DFT results

GeSiC (space group I-4m2), (100) surface, 6.6 Å film
functional: DFT (PBEsol)
density of states within about 0.2 eV of the Fermi level: 0.212 states/eV per atom

ZnAuSrSi2(100) surface (space group I-4m2, #119), slab thickness = 6.4 Å
functional: DFT (PBEsol)
density of states within about 0.2 eV of the Fermi level: 0.408 states/eV per atom

Nb4InC2Bi(11-20) surface (space group P-6m2, #187), slab thickness = 6.5 Å
functional: DFT (PBEsol)
density of states within about 0.2 eV of the Fermi level: 0.689 states/eV per atom

In2ZnAg4 (space group C2/m, #12)
functional: DFT-LDA
density of states within about 0.2 eV of the Fermi level: 0.307 states/eV per atom

Rh3Cu7 (space group C2/m), (110) surface, 14.1 Å film
functional: r2SCAN+SOC
density of states within about 0.2 eV of the Fermi level: 0.938 states/eV per atom

Zr4C2SbS (space group P-6m2), (11-20) surface, 5.1 Å film
functional: DFT (r2SCAN)
density of states within about 0.2 eV of the Fermi level: 0.450 states/eV per atom

NiPd6Co2(100) surface (space group Fmmm, #69), slab thickness = 3.8 Å
functional: DFT (r2SCAN)
density of states within about 0.2 eV of the Fermi level: 0.907 states/eV per atom
spin polarisation near the Fermi level: -60.16 %
largest spin moment on one atom: 2.326 μB

Rh8ZrSb2(001) surface (space group Immm, #71), slab thickness = 18.2 Å
functional: r2SCAN+SOC
density of states within about 0.2 eV of the Fermi level: 0.905 states/eV per atom

RhSn2, (101) film, about 11 Å thick, with Pb for the outermost Sn
functional: HSEsol
density of states within about 0.2 eV of the Fermi level: 0.441 states/eV per atom

TiNb (space group P4/mmm)
functional: r2SCAN+SOC
density of states within about 0.2 eV of the Fermi level: 1.415 states/eV per atom
mean Fermi velocity: 4.234 10⁵ m/s

In5NiRh4(110) surface (space group P4/mmm, #123), slab thickness = 6.6 Å
functional: HSEsol
remark: doubtful
density of states within about 0.2 eV of the Fermi level: 0.355 states/eV per atom

SnGe3C2(11-20) surface (space group P3m1, #156), slab thickness = 7.2 Å
functional: DFT (PBEsol)
density of states within about 0.2 eV of the Fermi level: 0.316 states/eV per atom

InZnBa2 (space group Fm-3m, #225)
functional: TASK
density of states within about 0.2 eV of the Fermi level: 0.779 states/eV per atom
mean Fermi velocity: 4.791 10⁵ m/s

CuAlGe (space group F-43m), (110) surface, 10.1 Å film
functional: DFT-LDA
density of states within about 0.2 eV of the Fermi level: 0.373 states/eV per atom

GaCuY2(110) surface (space group P4/mmm, #123), slab thickness = 7.3 Å
functional: DFT (PBEsol)
density of states within about 0.2 eV of the Fermi level: 0.794 states/eV per atom

MoV5 (space group Cmmm, #65)
functional: DFT (r2SCAN)
density of states within about 0.2 eV of the Fermi level: 1.365 states/eV per atom

PtRuHfSi2(100) surface (space group I-4m2, #119), slab thickness = 7.9 Å
functional: DFT (PBEsol)
density of states within about 0.2 eV of the Fermi level: 0.665 states/eV per atom

PtNp(010) surface (space group Cmcm, #63), slab thickness = 5.1 Å
functional: DFT (PBEsol)
density of states within about 0.2 eV of the Fermi level: 4.141 states/eV per atom
spin polarisation near the Fermi level: 85.17 %
largest spin moment on one atom: 3.641 μB

Pd2AsTe(11-20) surface (space group P-6m2, #187), slab thickness = 4.0 Å
functional: optB86b-vdW
remark: doubtful
density of states within about 0.2 eV of the Fermi level: 0.759 states/eV per atom

W2Mo3, (110) film, about 9 Å thick, with Co for the outermost Mo
functional: DFT (PBEsol)
density of states within about 0.2 eV of the Fermi level: 1.018 states/eV per atom
spin polarisation near the Fermi level: 3.58 %
largest spin moment on one atom: 1.114 μB

YNpSb2 (space group P4/mmm), (110) surface, 6.1 Å film
functional: DFT-LDA
density of states within about 0.2 eV of the Fermi level: 2.659 states/eV per atom
spin polarisation near the Fermi level: 96.08 %
largest spin moment on one atom: 3.807 μB

Al3CuAg4(110) surface (space group P2/m, #10), slab thickness = 4.9 Å
functional: hybrid DFT (HSE06)
density of states within about 0.2 eV of the Fermi level: 0.273 states/eV per atom

BiAu2Pd2(100) surface (space group P4/mbm, #127), slab thickness = 3.6 Å
functional: DFT (PBEsol)
remark: doubtful
density of states within about 0.2 eV of the Fermi level: 0.460 states/eV per atom

AuCuSi (space group F-43m), (110) surface, 4.0 Å film
functional: hybrid DFT (HSE06)
remark: doubtful
density of states within about 0.2 eV of the Fermi level: 0.371 states/eV per atom